First-principles data

SrIrRhS6 [P312]; PBEsol+SOC; N(E) within ~0.2 eV of E_F 0.466 states/eV per atom
RhAlCu4 [P4/mmm]; HSE06; N(E) within ~0.2 eV of E_F 0.303 states/eV per atom
Ir2PdSi2 [P4/mbm], on the lattice of Co2PdSi2; PBEsol; N(E) within ~0.2 eV of E_F 0.274 states/eV per atom
scandium monotelluride [P63/mmc], +1.6% (0001) biaxial strain; r2SCAN+SOC; N(E) within ~0.2 eV of E_F 0.605 states/eV per atom; strain energy per atom 3.475 meV/atom; average in-plane stress (tensile positive) 1.374 GPa
La2LuO3 [P-3m1]; HSE06; N(E) within ~0.2 eV of E_F 0.393 states/eV per atom
ScNbMoGa [P4mm], -0.5% (110) biaxial strain; r2SCAN+rVV10; N(E) within ~0.2 eV of E_F 0.660 states/eV per atom; Fermi-surface average of v_F 3.323 10⁵ m/s; strain energy per atom 0.593 meV/atom; average in-plane stress (tensile positive) -1.038 GPa
CsPtH2 [Cmcm], same cell size and shape as FrPtH2; HSEsol (remark: doubtful: the k-mesh, or the interpolation on it, may be too coarse); N(E) within ~0.2 eV of E_F 0.170 states/eV per atom
CSi4 [R-3m]; LDA; N(E) within ~0.2 eV of E_F 0.135 states/eV per atom
NiAs-type titanium monosulphide, [1-100] axis strained uniaxially by -3.6%; r2SCAN; N(E) within ~0.2 eV of E_F 0.479 states/eV per atom; Fermi-surface average of v_F 2.887 10⁵ m/s; strain energy per atom 8.937 meV/atom; uniaxial normal stress (compression negative) -6.375 GPa
Ca2Au [Cmce], +1% uniaxial strain along [100], other dimensions held; r2SCAN; N(E) within ~0.2 eV of E_F 0.743 states/eV per atom
Ra2YMoO6 [Fm-3m], -1.5% (001) biaxial strain; HSE06; N(E) within ~0.2 eV of E_F 0.311 states/eV per atom; strain energy per atom 6.976 meV/atom; average in-plane stress (tensile positive) -5.108 GPa
Ti6SnSb2 [P-62m]; r2SCAN-L (remark: doubtful: the average over energy may be far from the value at the Fermi level itself, and can even change the other way); N(E) within ~0.2 eV of E_F 0.680 states/eV per atom
NbAl2 [P2/m]; WC; N(E) within ~0.2 eV of E_F 0.498 states/eV per atom
ScIrRhGa [F-43m], same cell size and shape as ScIrCoGa; r2SCAN+SOC; N(E) within ~0.2 eV of E_F 0.123 states/eV per atom
SrIn5 [P6/mmm]; OFR2; N(E) within ~0.2 eV of E_F 0.490 states/eV per atom
Zr6PtAg [Pm-3]; r2SCAN; N(E) within ~0.2 eV of E_F 1.051 states/eV per atom
nickel monogermanide [P213]; HSEsol (remark: doubtful: the average over energy may be far from the value at the Fermi level itself, and can even change the other way); N(E) within ~0.2 eV of E_F 0.220 states/eV per atom
MgZr2C [P63/mmc]; PBEsol; N(E) within ~0.2 eV of E_F 0.764 states/eV per atom; elastic stiffness constant C11 199.4 GPa; elastic stiffness constant C12 75.70 GPa; elastic stiffness constant C13 33.59 GPa; elastic stiffness constant C33 156.7 GPa; elastic stiffness constant C44 -3.20 GPa
TaZr3CN3 [Pmm2]; LDA (remark: doubtful: the k-mesh, or the interpolation on it, may be too coarse); N(E) within ~0.2 eV of E_F 0.321 states/eV per atom
Ta4Al2CN [P-3m1]; LDA; N(E) within ~0.2 eV of E_F 0.272 states/eV per atom
titanium monoarsenide [P-6m2], -3% (0001) biaxial strain; HSE12s; N(E) within ~0.2 eV of E_F 0.203 states/eV per atom; spin polarisation of the electronic states near the Fermi level 15.71 %; maximum site-projected spin moment 0.698 Bohr magnetons; strain energy per atom 21.58 meV/atom; average in-plane stress (tensile positive) -6.985 GPa
NiSn [P63/mmc], same cell size and shape as PtSn; rSCAN; N(E) within ~0.2 eV of E_F 0.673 states/eV per atom; Fermi-surface average of v_F 5.792 10⁵ m/s; maximum site-projected spin moment 0.000 Bohr magnetons
TiPt4Al [Cmmm], +1% (001) biaxial strain; PBEsol; N(E) within ~0.2 eV of E_F 0.436 states/eV per atom; strain energy per atom 1.769 meV/atom; average in-plane stress (tensile positive) 1.811 GPa
Rh2In3 [P-3m1], at a pressure of 4 GPa; HSE03; N(E) within ~0.2 eV of E_F 0.531 states/eV per atom
In2Al3As3Bi2 [Imm2]; PBEsol; N(E) within ~0.2 eV of E_F 0.079 states/eV per atom; VRH shear modulus G 23.83 GPa; VRH-averaged elastic modulus E 62.18 GPa; Hill-averaged Poisson ratio 0.304; v_L (polycrystal) 3.892 km/s; polycrystalline shear wave velocity 2.063 km/s
PtGe [P213]; HSE06 (remark: doubtful); N(E) within ~0.2 eV of E_F 0.278 states/eV per atom
ordered Hf0.5Zr1.5Zn [P4mm], same cell size and shape as HfZr3Cu2; r2SCAN+rVV10; N(E) within ~0.2 eV of E_F 0.856 states/eV per atom
TiSeTe [P-3m1]; optB88-vdW; N(E) within ~0.2 eV of E_F 0.492 states/eV per atom
La6Cd3In [Pmm2], on the lattice of La6Tl3In; r2SCAN (remark: doubtful); N(E) within ~0.2 eV of E_F 1.156 states/eV per atom
Ta2Si [I4/mcm], +1.5% biaxial strain in the (001) plane; r2SCAN+rVV10; N(E) within ~0.2 eV of E_F 0.493 states/eV per atom
WCo3Al2 [P4/mmm], +1.5% biaxial strain in the (001) plane, other dimensions held; HSE06; N(E) within ~0.2 eV of E_F 0.170 states/eV per atom; strain energy per atom 9.474 meV/atom; average in-plane stress (tensile positive) 8.451 GPa
LaCu4Ag2 [I4/mmm]; SCAN; N(E) within ~0.2 eV of E_F 0.603 states/eV per atom